DFT results

At the PBEsol on HSE06 geometries level, an O vacancy with 2 N in place of 2 O beside it (charge +6; 0.5 Å into the amorphous InGa3Zn2O8 from the interface; nearest its centre are N at 0.6 Å, N at 0.8 Å and O at 1.6 Å) in a stack of amorphous HfO2 on amorphous InGa3Zn2O8 (remark: atoms' shifts narrowly missed their lab check; one small model of the interface; includes a wider rearrangement of the stack; an unsure alignment; atoms move off their sites; the defect has rebonded away from its first site) shows a defect-induced O 1s BE shift in the initial-state approximation (one atom, 3.1 Å from the defect center) of 1.25 eV, a defect-induced Zn 2p BE shift in the initial-state approximation (one atom, 3.2 Å from the defect center) of 0.70 eV, a defect-induced O 1s BE shift in the initial-state approximation (one atom, 3.3 Å from the defect center) of -0.20 eV, a defect-induced initial-state O 1s binding-energy shift for one atom 3.5 Å from the defect center (lower-valued of 2 site types at that distance) of 0.70 eV, a change in O 1s binding energy on introducing the defect (initial-state model, single atom, higher in value of 2 kinds of site 3.5 Å from the defect centre) of 1.41 eV and a mean initial-state O 1s core-level shift (CLS) in binding energy due to the defect for 2 atoms at 3.6 Å from its centre (lower in value of 2 inequivalent sets there) of 0.33 eV.